Computed values

* Mo3N2 [R-3m, No. 166], dilute Mg dopant: r2SCAN meta-GGA solution energy of Mg -0.97 eV, solution energy of Mg referenced to its chemical potential at saturation 1.12 eV, V(cell with one Mg solute) − V(pristine cell) 0.1 Å^3
* tetragonal FeSi2, dilute Mg dopant: r2SCAN meta-GGA solution energy of Mg 0.62 eV, solution energy of Mg referenced to its chemical potential at saturation 0.88 eV, V(cell with one Mg solute) − V(pristine cell) 6.0 Å^3
* Cr3Si4 [I4/mmm, No. 139], dilute Mg dopant: r2SCAN meta-GGA solution energy of Mg 1.30 eV, solution energy of Mg referenced to its chemical potential at saturation 1.44 eV, V(cell with one Mg solute) − V(pristine cell) 4.7 Å^3
* V5SiC2 [I4/mcm], dilute Mg solute: r2SCAN meta-GGA solution energy of Mg 2.00 eV, solution energy of Mg referenced to its chemical potential at saturation 2.00 eV, V(cell with one Mg solute) − V(pristine cell) 3.9 Å^3
* AlNb3C2 [P63/mmc, No. 194], dilute Mg dopant: r2SCAN meta-GGA solution energy of Mg 0.38 eV, solution energy of Mg referenced to its chemical potential at saturation 0.38 eV, V(cell with one Mg solute) − V(pristine cell) 4.0 Å^3
* Ru3W [P63/mmc, No. 194], dilute Mg dopant: r2SCAN meta-GGA solution energy of Mg 0.76 eV, solution energy of Mg referenced to its chemical potential at saturation 1.33 eV, V(cell with one Mg solute) − V(pristine cell) 2.8 Å^3
* TiTa3C4 [Pm-3m], dilute Mg solute: r2SCAN meta-GGA solution energy of Mg 0.22 eV, solution energy of Mg referenced to its chemical potential at saturation 0.22 eV, V(cell with one Mg solute) − V(pristine cell) 1.3 Å^3
* Ir5Co3 [C2/c, No. 15], dilute Mg dopant: r2SCAN meta-GGA solution energy of Mg -0.42 eV, solution energy of Mg referenced to its chemical potential at saturation 0.82 eV, V(cell with one Mg solute) − V(pristine cell) 0.6 Å^3